Calculated properties

Q: What does hybrid DFT (HSE06) give for the (110) surface of ScZrN2 [P4/mmm] (6.8 Å film)?
A: The electron work function is 1.95 eV.

Q: What does DFT (PBEsol) give for Ca6Zn5Ga [#65]?
A: The formation enthalpy is -0.25 eV atom⁻¹.

Task: estimate the optB88-vdW result for Zr substituting for Hf in HfAsP [P4/nmm] (1 in 8) (remark: doubtful: it includes the strain energy of another functional's geometry).
Answer: substitution energy -0.13 eV

Q: What does DFT (r2SCAN) give for MgHf5N6(010) surface [#12] (14.2 Å film)?
A: The mean distance to the closest neighbouring atom is 2.194 Å, the slab thickness between the outermost nuclei is 12.65 Å and the minimum atomic pair distance r_min is 2.085 Å.